Relaxed structures from a DFT study of the reaction SiH2Cl2* → SiH2Cl* + Cl* on Si-terminated Mo3Si(110) precovered with 7.4 Br per nm²

They can include metastable forms and reference structures, such as a clean host or a free molecule. Learned potentials proposed many of the starting structures, and made any amorphous part.

A slab (Br10Mo48Si24), relaxed in rev-vdW-DF2 with the first 32 atoms held:
82
Lattice="11.9807 0 0 -3.9936 11.2955 0 0 0 25" pbc="T T F"
Si 5.99 0 6
Si 9.984 1.412 6
Si 1.997 2.824 6
Si 5.99 4.236 6
Si -1.997 5.648 6
Si 1.997 7.06 6
Si 5.99 8.472 6
Si -1.997 9.884 6
Mo 0.499 0.706 6.865
Mo 3.494 0.706 6.865
Mo -0.499 3.53 6.865
Mo 8.486 3.53 6.865
Mo 4.493 6.354 6.865
Mo 7.488 6.354 6.865
Mo 0.499 9.178 6.865
Mo 3.494 9.178 6.865
Mo 7.987 0.706 7.729
Mo 5.99 2.118 7.729
Mo 3.994 3.53 7.729
Mo 1.997 4.942 7.729
Mo 0 6.354 7.729
Mo -1.997 7.766 7.729
Mo 7.987 9.178 7.729
Mo 5.99 10.589 7.729
Mo 1.498 2.118 8.594
Mo 10.483 2.118 8.594
Mo 6.489 4.942 8.594
Mo 9.485 4.942 8.594
Mo 2.496 7.766 8.594
Mo 5.491 7.766 8.594
Mo -1.498 10.589 8.594
Mo 1.498 10.589 8.594
Si 4.009 1.42 9.438
Si 7.983 2.817 9.421
Si -0.015 4.25 9.421
Si 3.986 5.638 9.441
Si 7.99 7.05 9.441
Si -0.011 8.474 9.429
Si 4.001 9.885 9.43
Si -3.978 11.288 9.437
Mo 9.438 0.614 10.321
Mo 6.547 0.771 10.317
Mo 5.45 3.475 10.335
Mo 2.544 3.591 10.324
Mo 1.426 6.283 10.313
Mo 6.568 9.249 10.331
Mo -1.452 6.479 10.371
Mo -2.556 9.061 10.371
Mo 2.008 0.741 11.103
Mo 0.015 2.13 11.137
Mo 9.981 3.515 11.064
Mo 3.996 7.762 11.072
Mo 1.994 9.171 11.142
Mo -0.005 10.587 11.11
Mo 7.973 4.932 11.152
Mo 5.985 6.339 11.158
Mo 7.587 2.277 12.047
Mo 0.419 4.76 12.027
Mo 4.397 2.012 12.069
Mo 3.596 5.024 12.065
Mo 4.36 10.436 12.089
Mo 7.582 10.791 12.079
Mo 8.312 7.51 12.244
Mo -0.319 8.03 12.237
Si 6.045 0.026 12.703
Si 9.976 1.385 12.688
Si 9.978 5.595 12.663
Si 2.01 7.033 12.668
Si 5.968 8.47 12.671
Si -1.987 9.931 12.667
Si 2.057 2.873 12.854
Si 5.941 4.166 12.867
Br -0.764 4.845 14.506
Br -3.25 10.652 14.53
Br 4.872 0.83 14.589
Br 8.688 2.097 14.584
Br 3.048 6.193 14.585
Br 4.965 9.463 14.604
Br 8.29 7.302 14.75
Br -0.172 8.28 14.756
Br 1.842 2.641 15.141
Br 6.129 4.478 15.132
